Compound  Case  Theory  Remark  Result
N at an O vacancy near the interface of amorphous Al2O3 with ZnO(11-20)  in the ZnO, 0.5 Å away from interface 1  HSE06  one site in one model; the defect moves or rebonds away from this site; its depth differs with its charge  net spin moment (charge state +5) 0.00 μB; length of the N atom's shortest bond, to O (charge state +5) 1.218 Å; intrinsic atomic orbital (IAO) charge of the N atom (charge state +5) 0.22 e
wurtzite GaN  complex formed by Li substituting for Ga and O substituting for N (Li_Ga–O_N), spin magnetic moments of 2 and 1 μB in charge states +1 and 0, respectively  HISS  such values missed their lab check  emission width at 0 K (electron capture at charge +1) 0.48 eV
gaseous silanol (SiH3(OH))  Si atom (bonded to 3 H and O), free gas-phase molecule  CCSD(T) with a fixed core hole on r2SCAN+rVV10 geometries  -  core-level Si 2p3/2 binding-energy shift (relative to Si bonded to 4 H in gaseous SiH4) 0.50 eV
reactant complex for protolysis of Cu(acac)2 by (CH3)2NNH2 in the gas phase, releasing Hacac and leaving Cu(CH3N(CH3)NH)(acac)  doublet; Hacac: acetylacetone (enol), acac: acetylacetonate  ωB97X-D3(BJ)  -  Cu-O distance (bond that the reaction breaks) 1.95 Å; Cu-O Mayer bond order (bond that the reaction breaks) 1.07; H-N distance (bond that the reaction breaks) 1.02 Å; H-N Mayer bond order (bond that the reaction breaks) 0.99; Cu-N distance (bond that the reaction forms) 2.37 Å; Cu-N Mayer bond order (bond that the reaction forms) 0.15
4H-SiC  complex formed by a C-on-Si antisite and vanadium substituting for Si, 4H, Q = +1, Si–C bonds of 1.88–1.89 Å (4 bonds) at one Si site and 1.89–1.90 Å (4 bonds) at the other  r2SCAN  such values missed their lab check; the frozen core may make Si's shifts 10 to 20% too large  initial-state Si 2p binding-energy shift from the perfect crystal (mean over 2 atoms 2.6 Å from the defect's centre) 0.53 eV; initial-state Si 2p binding-energy shift from the perfect crystal (mean over 4 atoms 4.0 Å from the defect's centre) 0.29 eV; initial-state Si 2p binding-energy shift from the perfect crystal (one atom 4.5 Å from the defect's centre) 0.24 eV
anatase (TiO2)  N substituting for O (N_O), spin state with total moment 1 μB for defect charge +4 and 2 μB for defect charge +3, metastable form of the defect at charge +4  r2SCAN  it has rearranged away from the named sites; one charge is never the lowest (negative U); one vibration describes it poorly; from an extrapolated curve; such barriers missed their lab check, and real ones can be far lower  classical capture barrier from the configuration-coordinate curves (electron capture at charge +4) 0.72 eV; Marcus capture barrier (electron capture at charge +4) 0.22 eV
H2O on Rh(111) with 1.9 preadsorbed MeCp ligands per nm²  lateral cell area: 1.57 nm²  optB88-vdW//rev-vdW-DF2  the same calculation in rev-vdW-DF2 missed its lab check on clean surfaces; the clean surface's cell may differ in width; it binds differently on the clean surface  change in adsorption energy from the clean surface (positive if weaker) 0.05 eV
TiSi2(131) surface step SiH3OCH(CH3)2(ad) → SiH2OCH(CH3)2(ad) + H(ad) (Strukturbericht C54, Si/Ti-terminated, cell edges a < b < c)  -  r2SCAN+rVV10//rev-vdW-DF2  the same calculation in rev-vdW-DF2 missed its lab check  activation barrier from the adsorbed reactant 0.01 eV; energy of the transition state relative to the gas-phase reactant -2.01 eV